Computed values

With PET-MAD-S 1.6 (machine-learned potential), we obtain for Cd$_{5}$SnSe$_{4}$Te$_{2}$ [#25] (remark: without LO-TO splitting) a maximum zone-center phonon frequency (no LO-TO splitting) of 146 cm^-1.
With PBEsol, we obtain for SrAl2ZrO6 [R32] (remark: without LO-TO splitting) a maximum zone-center phonon frequency (no LO-TO splitting) of 780 cm^-1.
Calculations on In$_{5}$AlAs$_{3}$Sb$_{3}$ [#38] with MACE-MPA-0 (machine-learned potential) (remark: without LO-TO splitting) yield a maximum zone-center phonon frequency (no LO-TO splitting) of 187 cm^-1.
With PBEsol, we obtain for KNaTa$_{2}$O$_{6}$ [#38] (remark: without LO-TO splitting) a maximum zone-center phonon frequency (no LO-TO splitting) of 875 cm^-1.
With MACE-MPA-0 (machine-learned potential), we obtain for MgGaF$_{5}$ [#15] (remark: without LO-TO splitting) a maximum zone-center phonon frequency (no LO-TO splitting) of 593 cm^-1.
Calculations on C22H18O2 [P-1] (at 2 GPa) with r²SCAN+D3(BJ) (remark: without LO-TO splitting) yield a maximum zone-center phonon frequency (no LO-TO splitting) of 3260 cm^-1.
With LDA+SOC, we obtain for AuBe5-type UNi$_{5}$ (+3% biaxial strain in the (001) plane) (remark: without LO-TO splitting) a maximum zone-center phonon frequency (no LO-TO splitting) of 407 cm^-1.
With HSE06+D3(BJ), we obtain for C$_{2}$As$_{2}$F$_{12}$N$_{2}$Te$_{4}$ [#14] (at 8 GPa) (remark: doubtful: the cell isn't fully relaxed; without LO-TO splitting) a maximum zone-center phonon frequency (no LO-TO splitting) of 2461 cm^-1.
Calculations on TaAg5 [P4/mmm] with SevenNet-l3i5 (machine-learned potential) (remark: without LO-TO splitting) yield a maximum zone-center phonon frequency (no LO-TO splitting) of 183 cm^-1.
Calculations on alpha-KrF$_{2}$ [#139] (at 2 GPa) with LDA (remark: without LO-TO splitting) yield a maximum zone-center phonon frequency (no LO-TO splitting) of 522 cm^-1.
Calculations on Y$_{4}$As$_{3}$P [#221] with PBEsol (remark: without LO-TO splitting) yield a maximum zone-center phonon frequency (no LO-TO splitting) of 238 cm^-1.
With LDA, we obtain for MgNbCu2 [Fm-3m] (remark: without LO-TO splitting) a maximum zone-center phonon frequency (no LO-TO splitting) of 325 cm^-1.
With PET-OMAD-S (machine-learned potential), we obtain for Mg3Pb4S3Se4 [R3m] (remark: without LO-TO splitting) a maximum zone-center phonon frequency (no LO-TO splitting) of 301 cm^-1.
With PET-OMat-S (machine-learned potential), we obtain for PbZn$_{4}$SSe$_{4}$ [#119] (remark: without LO-TO splitting) a maximum zone-center phonon frequency (no LO-TO splitting) of 276 cm^-1.
With MACE-MPA-0 (machine-learned potential), we obtain for NiPtSe$_{2}$ [#58] (remark: doubtful: it relaxed to a cell whose proportions differ from the given one's by over 8%; without LO-TO splitting) a maximum zone-center phonon frequency (no LO-TO splitting) of 210 cm^-1.
Calculations on FeMn2Pt3 [P3m1] with MACE-MPA-0 (machine-learned potential) (remark: not the ground state; without LO-TO splitting) yield a maximum zone-center phonon frequency (no LO-TO splitting) of 244 cm^-1.
With PET-OMat-S (machine-learned potential), we obtain for HfFeCoIn [#216] (on the lattice of TiFeCoIn) (remark: without LO-TO splitting) a maximum zone-center phonon frequency (no LO-TO splitting) of 254 cm^-1.
Calculations on Nb$_{2}$PtSi$_{2}$ [#71] with PBEsol (remark: without LO-TO splitting) yield a maximum zone-center phonon frequency (no LO-TO splitting) of 518 cm^-1.
Calculations on V$_{3}$W$_{2}$ [#166] with SevenNet-l3i5 (machine-learned potential) (remark: without LO-TO splitting) yield a maximum zone-center phonon frequency (no LO-TO splitting) of 194 cm^-1.
With PBEsol, we obtain for MoRh$_{5}$ [#65] (remark: without LO-TO splitting) a maximum zone-center phonon frequency (no LO-TO splitting) of 256 cm^-1.
With PET-MAD-S 1.6+D3(BJ) (machine-learned potential), we obtain for SrSiV$_{2}$O$_{8}$ [#164] (remark: without LO-TO splitting) a maximum zone-center phonon frequency (no LO-TO splitting) of 1034 cm^-1.
With r2SCAN, we obtain for ZnSiO$_{3}$ [#72] (+2% uniaxial strain along [001], other dimensions held) (remark: without LO-TO splitting) a maximum zone-center phonon frequency (no LO-TO splitting) of 1070 cm^-1.
With SG4, we obtain for V$_{2}$Cu [#69] (remark: without LO-TO splitting) a maximum zone-center phonon frequency (no LO-TO splitting) of 305 cm^-1.
Calculations on ZnSiN$_{2}$ [#160] (on the lattice of ZnGeN2) with PBEsol (remark: without LO-TO splitting) yield a maximum zone-center phonon frequency (no LO-TO splitting) of 926 cm^-1.